DFT results

antimony(III) telluride (Sb2Te3) (Fdd2) by r²SCAN+rVV10 => mass per unit volume 6.22 g/cm3; vs measured: Sb2Te3 (R-3m): density = 6.52 g/cm³
CuIn2SeS3 (P1) by r2SCAN meta-GGA => occupied Se 4p band centre relative to E_F -2.41 eV, n(S 3p) per atom summed over filled states 4.7, occupied S 3p band centre relative to E_F -2.62 eV
La2TaVN5 (P21) by r2SCAN meta-GGA => average volume per atom 13.8 A^3/atom
C10H4I2O3 (P-1) by r²SCAN+rVV10 => Pugh's ductility index (B/G) 2.09, longitudinal sound velocity 2.89 km/s, sound velocity v_T (shear mode) 1.56 km/s, average speed of sound 1.74 km/s, Debye temperature 220 K, amorphous limit of the lattice thermal conductivity 0.60 W m⁻¹ K⁻¹
C5H4O2N2 (P21/m) by r²SCAN+rVV10 => energy above the hull (EAH) 229 meV per atom, cohesive energy of the solid 5.16 eV atom⁻¹, mass per unit volume 1.69 g/cm3
tin(II) hydroxychloride (Sn(OH)Cl) (C2/m) by r²SCAN+rVV10 => n(H 1s) per atom summed over filled states 0.3, occupied H 1s band center relative to the valence band maximum -7.14 eV, n(Cl 3p) per atom summed over filled states 5.5, occupied Cl 3p band center relative to the valence band maximum -2.50 eV
Cs2Co3(N3)8 (P21/c) by r2SCAN meta-GGA => energy above the hull (EAH) 349 meV per atom, cohesive energy of the solid 4.21 eV atom⁻¹, mass per unit volume 2.83 g/cm3
C10H8AgCuN5O8 (P-1) by r²SCAN+rVV10 => average volume per atom 10.1 A^3/atom
PdAu2Ga6 (Immm) by r2SCAN meta-GGA => λ_dip (reflectance) 550 nm, reflectance R(λ_dip) 55 %
KOsBr6 (C2/c) by HSE06 hybrid DFT => computed minimum direct energy gap 1.63 eV
rubidium tungstate (Rb2WO4) (C2/m) by r2SCAN meta-GGA => elastic constant C46 1.1 GPa
Ni5Zn (Pmmn) by r2SCAN meta-GGA => average volume of nickel atoms by Bader partitioning 10.9 Å3, average volume of zinc atoms by Bader partitioning 10.4 Å3
Rb4LaY3Te8 (R-3m) by r²SCAN+rVV10 => n(Rb 4p) per atom summed over filled states 6.0, occupied Rb 4p band center relative to the valence band maximum -11.06 eV, n(La 5d) per atom summed over filled states 1.8, n(La 4f) per atom summed over filled states 0.2, occupied La 4f band center relative to the valence band maximum -0.89 eV, n(Y 4d) per atom summed over filled states 1.8
C17H17BrClNO3 (P-1) by r²SCAN+rVV10 => n(N 2p) per atom summed over filled states 3.7, occupied N 2p band center relative to the valence band maximum -5.33 eV, n(Br 4p) per atom summed over filled states 5.0, occupied Br 4p band center relative to the valence band maximum -3.05 eV, n(Cl 3p) per atom summed over filled states 5.1, occupied Cl 3p band center relative to the valence band maximum -3.76 eV
Y5Pt6 (Cmmm) by r2SCAN meta-GGA => unscreened plasma frequency 3.52 eV, RMS Fermi velocity 4.28 ×10⁵ m/s, λ × ρ_0 18.7 ×10⁻¹⁶ Ω m², minimum plasma frequency 2.84 eV, largest intraband plasma frequency 4.03 eV, product of resistivity and electron mean free path along the most favourable axis 15.1 ×10⁻¹⁶ Ω m²
Mg6HgPb2 (P-62m) by r2SCAN meta-GGA => heat of formation -0.16 eV atom⁻¹
Mg16CoAl12 (Cm) by r2SCAN meta-GGA => average volume of magnesium atoms by Bader partitioning 7.8 Å3, average volume of cobalt atoms by Bader partitioning 33.8 Å3, average volume of aluminum atoms by Bader partitioning 33.0 Å3
MgSO4·H2O (C2/c) by r2SCAN meta-GGA => n-type DOS effective mass 0.51 m₀, 300 K effective density of conduction-band states N_C 9.1e+18 cm⁻³, energy of the next conduction band above the lowest one 2.55 eV, hole effective mass 6.6 m₀, hole density-of-states effective mass 6.1 m₀, N_v at 300 K 3.8e+20 cm⁻³
LaAcCrN4 (P21/m) by r2SCAN meta-GGA => effective mass of holes in the b direction 3.4 m₀, effective hole mass along a direction 4° from the a axis 6.2 m₀, effective mass of holes at 4° to the ab-plane normal 8.3 m₀
C7H7Cl2N (P21/c) by r²SCAN+rVV10 => n(Cl 3p) per atom summed over filled states 5.2, occupied Cl 3p band center relative to the valence band maximum -2.04 eV
CuRhTeO6 (C2/c) by r²SCAN+U => density of electronic states at ε_F 0.33 per eV per atom
Cs2RbTlI4 (P2/m) by r²SCAN+rVV10 => n(Cs 5p) per atom summed over filled states 6.0, occupied Cs 5p band center relative to the valence band maximum -7.32 eV, n(Rb 4p) per atom summed over filled states 6.0, occupied Rb 4p band center relative to the valence band maximum -9.71 eV, n(Tl 6s) per atom summed over filled states 2.0, occupied Tl 6s band center relative to the valence band maximum -3.63 eV
GdMoO4Br (P-1) by r2SCAN meta-GGA => Pugh's ductility index (B/G) 2.60, longitudinal sound velocity 3.98 km/s, sound velocity v_T (shear mode) 2.01 km/s, average speed of sound 2.25 km/s, Debye temperature 255 K, amorphous limit of the lattice thermal conductivity 0.64 W m⁻¹ K⁻¹
CdRuTeO6 (P-31c) by r²SCAN shifted to the HSE06 gap => n(0) 2.56, electronic dielectric constant 6.55, index of refraction at 589 nm 3.50, long-wavelength birefringence 0.991, Δn(589 nm) 2.641, absorption threshold for vertical transitions at α = 1 μm⁻¹ 1.88 eV